Calculations on a Ti-on-In substitution next to an In vacancy in cubic indium oxide (charge -1, spin 1/2, on the In site with 6 O at a mean 2.18 Å and the In site with 6 O at a mean 2.19 Å, about C1 symmetry, nucleus: In with 6 O at 2.10 to 2.27 Å, 2.27 Å from the atom with the most spin) with DD-PBE0 on HSE06 geometries (remark: this charge is never the stable one) yield an e²Qq/h of ¹¹⁵In of -105 MHz and a N↑ − N↓ in the atom's Voronoi cell of -0.006 electrons.
With HSE06 hybrid DFT, we obtain for Tc on Ga's site in InGaZnO4 in P2/m (Ga and Zn ordered in rows, charge +2, spin 1, about Cs symmetry, nucleus: In with 6 O at 2.15 to 2.31 Å, 3.67 Å from the atom with the most spin) an e²Qq/h of ¹¹⁵In of 220 MHz, a quadrupole asymmetry parameter of 0.49, a N↑ − N↓ in the atom's Voronoi cell of 0.004 electrons, an integrated s spin density inside the atomic PAW sphere of 0.001 electrons, a p-projected spin magnetization within the atom's PAW sphere of 0.002 electrons and an integrated d spin density inside the atomic PAW sphere of 0.001 electrons.